With DFT-HSE06, we obtain for an Er dopant on a Ti site (Er_Ti) in anatase TiO2 (No. 141) (remark: this charge state isn't settled) a distance from the Er atom to its nearest neighbour, O (charge +3) of 2.03 Å, a displacement of the Er atom from the lattice site (charge +3) of 0.58 Å, a distance from the Er atom to its nearest neighbour, O (charge +1) of 2.11 Å, a displacement of the Er atom from the lattice site (charge +1) of 0.13 Å, a distance from the Er atom to its nearest neighbour, O (charge -1) of 2.12 Å and a displacement of the Er atom from the lattice site (charge -1) of 0.00 Å. Calculations on the aqueous conversion of [Ca(C5H7O2)(H2O)5]⁺ (pentagonal bipyramidal, singlet, ligand bound by 2 carbonyl O) to [Ca(C5H7O2)(H2O)4]⁺ (octahedral, singlet, ligand bound by 2 carbonyl O) (balanced by liquid water; ligand, in any protonation state: acetylacetonate) with r2SCAN-D4/SMD//B3LYP-D4 with no outer waters (remark: not checked against measurements) yield a standard Gibbs energy change at 25 °C of 10.1 kJ/mol. With r2SCAN on HSE06 geometries, we obtain for interstitial N in monoclinic ZrO2 (P21/c) (charge 0, spin 1/2, about C1 symmetry, nucleus: Zr with 7 O at 2.10 to 2.32 Å and 1 N at 2.20 Å, 2.2 Å from the atom with the most spin) (remark: this charge is never the stable one) a quadrupole coupling eQVzz/h of ⁹¹Zr of 16.8 MHz and a net spin on the atom (in its Voronoi cell) of -0.004 electrons. With harmonic transition-state theory on RPBE//rev-vdW-DF2, we obtain for CH2NHC* -> CH2NC* + H* on δ-Ni2Si(100) with Ni termination, in the b < a < c setting a log10 of the forward rate constant in s⁻¹ (200 °C) of 6.8, a log10 of the forward rate constant in s⁻¹ (300 °C) of 8.0, a log10 of the forward rate constant in s⁻¹ (400 °C) of 8.9 and a log10 of the backward rate constant in s⁻¹ (300 °C, per site at unit coverages) of 0.7. With ωB97M-V//ωB97X-D3(BJ), we obtain for the gas-phase dissociative ionization e⁻ + Si(NsBu2) → Si + NsBu2⁺ (rearranged) + 2 e⁻ (remark: not checked against measurements) a thermochemical threshold energy at 0 K of 8.30 eV. Calculations on an adlayer of atomic Cl on Si-terminated tetragonal WSi2(112) (1.24 nm² cell) with rev-vdW-DF2 (remark: not checked against measurements) yield a mean formation energy per adsorbate (0.8 per nm², against Cl2(g)) of -2.40 eV, a mean formation energy per adsorbate (3.2 per nm², against Cl2(g)) of -2.35 eV and a mean formation energy per adsorbate (4.8 per nm², against Cl2(g)) of -2.30 eV. Calculations on an ordered monolayer of the phosphonic acid C4H11O3P (R-PO(OH)2 → RPO3H* + H*, R = butyl, H* on a surface anion) on pristine (001) facet of monoclinic-phase HfO2 (3.79 × 10¹⁴ molecules/cm², 1 per cell) with optB88-vdW on rev-vdW-DF2 geometries (remark: this kind of calculation missed its lab check; such changes were mostly too negative; includes a rearrangement of the surface) yield a change in work function on coating (the step in the vacuum level, with no band bending) of -1.59 eV. Calculations on Cu3 supported on Si(100)-2×1 saturated with NH2 and H (one of each per dimer, all NH2 on the same side of the row) (lowest-energy structure found, unreacted with the surface) with rev-vdW-DF2 (remark: the same calculation in r2SCAN+rVV10 missed its lab check; an atom lies within the surface; may include a change of the surface itself; includes the cost of raising sunken adatoms to the surface; rests on an intact structure that is metastable against reacting with the surface; the flat form may be barely stable, or a saddle) yield a binding energy per atom against isolated adatoms (positive if bound) of 0.67 eV and an energy to detach one atom as an isolated adatom of 0.98 eV.